Calculated properties

We ran PBEsol on HSE06 geometries on the model's 2 C atoms bonded to three Si and one H in the 4H-SiC in a stack of SiO$_{2}$ on (1$\bar{1}$00)-oriented SiC (4H polytype) (remark: atoms' shifts narrowly missed their lab check; one small model of the interface) and found that its mean initial-state C 1s binding-energy shift (relative to the mean line inside the 4H-SiC) is -0.23 eV, its lowest initial-state C 1s binding-energy shift (relative to the mean line inside the 4H-SiC) is -0.27 eV and its highest initial-state C 1s binding-energy shift (relative to the mean line inside the 4H-SiC) is -0.19 eV.